Computed values

1. second intermediate in the aqueous cleavage of the Si-O bond of Si(NH2)2(OH)-OSiH3 (a cluster model of silicon oxynitride) by F⁻ with NH4⁺, 3 further explicit waters, etchant at 1 mol/L, its parts already together, associative path; at this point: adduct: ωB97M-V/SMD//B3LYP-D4 bond order (Wiberg) of the Si–O linkage to the departing fragment 0.66, charge of the central Si in Knizia's intrinsic atomic orbital scheme 1.84 e, q_IAO(leaving O) -1.03 e
2. the reaction Si2H6* → 2 SiH3* on Ni/Si-terminated NiSi(111) precovered with 1.9 (EtCp) per nm², 1.54 nm² cell: r2SCAN+rVV10//rev-vdW-DF2 (remark: not checked against measurements) ΔrE for separately adsorbed species -1.58 eV
3. wurtzite AlN (P63mc), Tc on Al's site, charge +2, spin 1, about C3v symmetry, nucleus: N with 4 Al at 1.87 to 1.90 Å, 3.7 Å from the atom with the most spin, mean of 6 alike: DD-PBE0 on HSE06 geometries isotropic ¹⁴N hfcc 0.41 MHz, axial part b of the ¹⁴N hyperfine interaction (A∥ = a_iso + 2b) 0.14 MHz, ¹⁴N nuclear quadrupole coupling constant 0.05 MHz, net spin within the atom's Voronoi cell 0.004 electrons
4. amorphous 3:2:1 indium-gallium-zinc oxide, In atom (bonded to 5 O; 3.20 Å from the defect) at an O vacancy (charge 0; the missing O was bonded to 3 In and 1 Zn; nearest metals In at 1.9 Å, Zn at 1.9 Å, In at 2.1 Å, In at 3.2 Å and Zn at 3.5 Å): HSE06 on r2SCAN geometries (remark: such values missed their lab check, which had only other elements; a learned potential made the glass; it may ionize in a larger cell) ¹¹⁵In C_Q 340 MHz
5. elemental ruthenium (P63/mmc), ordered alloy formed by replacing 1 out of every 16 Ru atoms with S, neutral Ru15S cell of symmetry Pm, in tension along [0001], other stresses relaxed: r²SCAN (remark: the cell distorts with no load, and only one orientation of that was followed) E_strain at tensile strain ε = 10% 149.5 meV/atom, E_strain at tensile strain ε = 12.5% 189.8 meV/atom
6. Ti-site co-substituted BaTiO3 perovskite (1 In + 1 Ta, 8-f.u. cell), most stable arrangement identified, unstressed, Cm (No. 8), pseudo-cubic frame a ≤ b ≤ c, mechanically clamped monodomain at 0 K: LDA (remark: the same calculation in r2SCAN+rVV10 missed its lab check; the cell is polar, so this may be a frozen ferroelectric's response) orientationally averaged static dielectric constant 61.4, total (electronic + ionic) dielectric constant along a 75.2, static dielectric constant along b 75.2, static permittivity εc 33.9
7. Ni(CH2CHCH2)Cp adsorbed on Al/Ni-terminated NiAl(110) precovered with 2.1 CH3CH(CH2)CH3 per nm², lateral cell area: 0.94 nm²: rev-vdW-DF2 (remark: this method missed its lab check on clean surfaces) formation energy against Ni(CH2CHCH2)Cp(g) -0.71 eV, change in E_ads with respect to the pristine surface (positive = less strongly bound) -0.11 eV
8. amorphous form of In2O3, O atom (bonded to 4 In; 3.92 Å from the defect) at an O vacancy holding two H (charge +2; as one H on metal and a hydroxyl; the missing O was bonded to 4 In; nearest metals In at 2.1 Å, In at 2.1 Å, In at 2.4 Å, In at 2.6 Å and In at 3.5 Å): r²SCAN (remark: not checked against measurements; a learned potential made the glass; without the cell's charged background, about 0.2 eV higher per unit of positive charge; with the core hole its sign may differ) ΔEB(O 1s, initial state) with respect to the pristine-film O average 0.22 eV, initial-state O 1s core-level binding energy shift relative to the same atom in the defect-free structure 0.09 eV
9. magnesium monoxide, Ga–Ti defect pair (Ga(Mg)–Ti(Mg)), charge 0, spin 1/2, about C2v symmetry, nucleus: O with 4 Mg at 1.90 to 2.15 Å and 1 Ti at 2.05 Å, 2.05 Å from the atom with the most spin, mean of 2 alike: r2SCAN on HSE06 geometries (remark: this charge is never the stable one) electric quadrupole interaction constant eQV_zz/h of O-17 2.94 MHz, net spin within the atom's Voronoi cell 0.007 electrons
10. wurtzite GaN (P63mc), As on N's site next to a vacancy of N, net spin 1 μB at charge 0 and 0 μB at charge -1: HSE06 (remark: such values missed their lab check) PL FWHM (0 K, hole capture, initial charge -1) 0.39 eV
11. bare Al(111), ordered monolayer of the thiol C12H26S (R-SH → RS* + ½ H2, R = dodecyl), 3.63 molecules per nm², 1 per cell: optB88-vdW on rev-vdW-DF2 geometries (remark: not checked against measurements; a thicker slab binds a little more weakly) energy of reaction per attached molecule starting from the unfunctionalised substrate and the gas (negative if downhill) -2.58 eV
12. α-cristobalite SiO2(101) with 4.9 single silanols per nm², gain peak (mostly the O-H stretch of OH bonded to Ru) in the infrared difference spectrum (after less before, reacting groups only, field normal to the surface, 20 cm-1 line width) of the step O-Ru(C5H5)* + H2O + H2O → O-Ru(OH)* + CpH + H2O (earlier: RuCp2 binds at O-H and loses Cp as CpH), 1.6 nm² cell: r2SCAN+rVV10 (remark: not checked against measurements; the product may have lower forms) infrared intensity per cell of a single line as high as the gain peak 11 km/mol
13. molybdenum (Im-3m), brittle cleavage along a (100) sheet of Mn solutes occupying Mo lattice sites, 2.52 Mn atoms/nm² (1 per 4 primitive surface cells), charge-neutral supercell, cleaved between atomic layers 1.58 Å apart: r²SCAN (remark: not checked against measurements; r2SCAN probably overstates the clean faces' magnetism) change in the work of rigid separation from the pure host value, per manganese atom -1.68 eV, ideal cleavage strength (rigid separation) 40.2 GPa, relative shift of the maximum traction from the pure-crystal value -6.3 %
14. hydroxylated (-111) surface of monoclinic HfO2 with 2.3 terminal OH/nm² and 2.3 bridging OH/nm², band of the O-H stretch of OH bonded to Al and Hf (one mode per cell) at the reacting site after the step O-H* + AlMe3 → O-AlMe2* + CH4, A_cell = 1.3 nm²: rev-vdW-DF2 (remark: such values missed their lab check in r2SCAN+rVV10; the product may have lower forms) harmonic vibrational frequency 3618 1/cm
15. rearranged bare monoclinic ZrO2(001) after replacement of 2.8 O/nm² with 2 F each, reaction O(surface) + 2 HF(g) → 2 F(surface) + H2O(g), A = 1.07 nm² per surface cell: RPBE//r2SCAN+rVV10 (remark: not checked against measurements) coverage-averaged reaction energy, 0 → this coverage -2.09 eV, ΔEr averaged over the coverage interval starting at 0.9 nm⁻² and ending at this coverage -1.91 eV
16. bare (0001) β-Si3N4, F atom (bonded to Si of the surface; one of 2 alike) of reacted XeF2 (split into Xe (on Si) and 2 × F (on Si)), 0.67 nm⁻² coverage: HSE06 ΔSCF on r2SCAN+rVV10 geometries (remark: not checked against measurements; the surface is metastable, as it has a lower form; other products may be lower) chemical shift ΔEb of the fluorine 1s binding energy relative to fluorine bonded to xenon in XeF2 vapour 0.64 eV
17. the gas-phase abstraction NbH3Cp2 + NH2 → NbH2Cp2 + NH3: transition-state theory with Eckart tunneling on ωB97M-V//ωB97X-D3(BJ) (remark: not checked against measurements; overstated, as the saddle lies below the reactants) base-10 logarithm of the high-pressure-limit probability of reaction per collision at 100 °C -2.2, base-10 logarithm of the high-pressure-limit probability of reaction per collision at 200 °C -2.5, base-10 logarithm of the high-pressure-limit probability of reaction per collision at 300 °C -2.6, base-10 logarithm of the high-pressure-limit probability of reaction per collision at 400 °C -2.7
18. gas-phase reaction Pt(CO)3(PF3) → Pt(CO)2(PF3) + CO: ωB97M-V//PBE0-D3(BJ) (remark: not checked against measurements) free energy change ΔG for the reaction at 298 K, 1 bar 12 kJ mol⁻¹, free energy change ΔG for the reaction at 500 K, 1 bar -22 kJ mol⁻¹, free energy change ΔG for the reaction at 700 K, 1 bar -56 kJ mol⁻¹
19. vacuum-separated Hf0.5Zr0.5O2 (001) slab containing 6 cation planes and constructed from the non-centrosymmetric orthorhombic structure (space group Pca2_1), polar axis c, Hf and Zr in alternate planes, with 1 × (O replaced by N on the positive face and H⁺ added on the negative face) per 26 Å² cell: one-shot HSE06 on r2SCAN+rVV10 orbitals and geometries (remark: not checked against measurements; rough, as the bare film leaves this phase) surface charge-pair formation energy E_f with respect to the clean film (per pair, NH3 in, H2O out, favorable if negative) 3.063 eV
20. indium gallium oxide (amorphous, 3 In per 1 Ga), O atom (bonded to 3 In; to 3 In and 1 Ga without the defect; 2.90 Å from the defect) at an O vacancy (charge 0; the missing O was bonded to 4 In; nearest metals In at 1.7 Å, In at 2.3 Å, In at 2.6 Å, In at 2.7 Å and Ga at 2.9 Å): HSE06 on r2SCAN geometries (remark: such values missed their lab check; a learned potential made the glass; it may ionize in a larger cell) C_Q(¹⁷O) -3.45 MHz
21. non-crystalline InGaZnO4 with OH, rearranged, then with 3.4 fluorine per nm² replacing OH, recoil ejection of InF from the surface, single-trajectory MD, 8.959 eV recoil of the whole InF group along the outward surface normal, 4 In-O and 1 In-F bonds to the surface, In 1.99 Å below the highest atom, 1.16 nm² cell, 0 K: r2SCAN molecular dynamics (remark: may be off, as the trajectory didn't conserve energy well; a learned potential made the glass) angle of departure from the surface normal as the recoiling InF2(OH) comes clear 43 degrees, in-plane translational energy of InF2(OH) on leaving the surface 0.26 eV, ro-vibrational KE of InF2(OH) upon detachment from the surface 0.66 eV, Ek(slab) when the InF2(OH) gets clear of the surface 1.28 eV, largest slab-atom displacement at the moment the ejected InF2(OH) comes clear 1.13 angstrom
22. Mo3Al (Pm-3n): r²SCAN bulk modulus K 235 GPa
23. near-interfacial Si DB (three back bonds to O) with added Br in a stack of SiO2 on {0001}-oriented 4H-SiC, d = 4.6 Å into a-SiO2 from interface 1, 4H-SiC(0001) Si face / a-SiO2: HSE06 (remark: one site in one model) net spin magnetic moment in charge state 0 0.00 μB, shortest bond length of the Br atom, to Si, charge state 0 2.177 angstrom, atomic charge of Br in the intrinsic atomic orbital basis, charge state 0 -0.20 e
24. aqueous conversion of [Te(H2PO4)(OH)3(H2O)] (square pyramidal, singlet, ligand bound by 1 phosphoryl O, protonated at phosphoryl O ×2) to [Te(H2PO4)(OH)3(H2O)2] (octahedral, singlet, ligand bound by 1 phosphoryl O, protonated at phosphoryl O ×2), balanced by liquid water; ligand, in any protonation state: phosphate: ωB97M-V/SMD//B3LYP-D4 with 12 explicit outer waters and a learned potential's vibrations (remark: not checked against measurements; unsure by about 10 kJ/mol) standard Gibbs energy change (ΔG°, 25 °C) 1.0 kJ mol⁻¹
25. adsorbed cyclo-CCH(O)CHCHCH on the (111) surface of copper: r2SCAN+rVV10//rev-vdW-DF2 (remark: the same calculation in rev-vdW-DF2 missed its lab check) formation energy relative to H2O(g), CH4(g) and H2(g) 7.91 eV
26. amorphous In-Zn oxide (In:Zn = 5:1), 60 In atoms, defect-free, quenched sample 5: r2SCAN with semicore states (remark: such values missed their lab check, which had only other elements; a learned potential made the glass) average magnitude of the ¹¹⁵In quadrupole coupling constant C_Q over all In atoms 221 MHz, average magnitude of C_Q(¹¹⁵In) for the 26 In atoms bonded to 5 O 235 MHz, average magnitude of C_Q(¹¹⁵In) for the 32 In atoms bonded to 6 O 201 MHz
27. the gas-phase dissociative electron attachment e⁻ + MnI(CO)3 → Mn(CO)3 + I⁻: CCSD(T)//ωB97X-D3(BJ) (remark: not checked against measurements; some of this molecule's thresholds have a large triples correction; a ground state's spin is unsure; spin-contaminated) thermochemical threshold at 0 K 0.36 eV
28. zinc-blende GaAs (F-43m), B on Ga's site next to a vacancy of As, net spin 1 μB at charge 0 and 0 μB at charge -1, in a metastable form at charge 0: HISS (remark: the same atoms are lower as another defect; a lower electronic state was found; the pair isn't bound at some charges; one vibration describes it poorly; the carrier moves to other atoms on the way, and a lower barrier may exist; such barriers missed their lab check, and real ones can be far lower) classical hole-capture energy barrier from the crossing of the configuration-coordinate curves, initial charge -1 1.44 eV, non-radiative hole-capture barrier by Marcus theory, starting from charge state -1 0.16 eV
29. bare RuAl(110), ordered monolayer of the thiol C2H6S (R-SH → RS* + ½ H2, R = ethyl), 3.19 molecules per nm², 2 per cell: BEEF-vdW on rev-vdW-DF2 geometries (remark: this kind of calculation missed its lab check; r2SCAN+rVV10's magnetism here may be an artefact; such changes were mostly too negative) work function change upon coating -0.95 eV
30. the aqueous equilibrium [Au(C2H3N3)(H2O)]⁺ ⇌ [Au(C2H3N3)(OH)] + H⁺, ligand, in any protonation state: 1,2,4-triazole: PBE0-D3(BJ)/SMD//B3LYP-D4 with no outer waters and a literature proton hydration energy (remark: the same calculation in ωB97M-V/SMD missed its lab check; the method's mean absolute error on like measurements is 4.1 log units) ionisation constant pKa at 25 °C 5.0
31. transition state of the gas-phase protolysis Mo(CH2CHCH2)Cp(CO)2 + CH3CH(CH3)OH → Mo(CH3CH(CH3)O)Cp(CO)2 + CH3CHCH2, singlet pathway: ωB97X-D3(BJ) incipient H–C bond distance 1.35 angstrom, MBO of the forming H–C bond 0.58
32. bare Ag(111) substrate, ordered monolayer of the carboxylic acid C8H8O2 (R-COOH → RCOO* + ½ H2, R = benzyl), 3.97 molecules/nm², 2 per cell: optB88-vdW on rev-vdW-DF2 geometries (remark: not checked against measurements; noisy by about 0.05 eV) work function of the unfunctionalized surface 4.80 eV